Simulation summary

- isolated system of one neutral potassium atom and one neutral iron atom, lowest electronic state found, head-on collision, vs. center-of-mass energy: scalar-relativistic PBE0 (remark: not checked against measurements) minimum approach distance at an energy of 1 eV 2.043 Å, minimum approach distance at an energy of 3 eV 1.765 Å, minimum approach distance at an energy of 10 eV 1.448 Å, minimum approach distance at an energy of 30 eV 1.185 Å, minimum approach distance at an energy of 100 eV 0.906 Å, minimum approach distance at an energy of 300 eV 0.693 Å
- gas-phase reaction Ir(C2H4)2Cp → Ir(C2H4)Cp + C2H4: rev-vdW-DF2//PBE0-D3(BJ) (remark: not checked against measurements) reaction enthalpy at 298 K 197.2 kJ mol⁻¹